IrTe6Br3 (R-3c) was studied in r2SCAN+D4, where its volume equals 31 Å³/atom.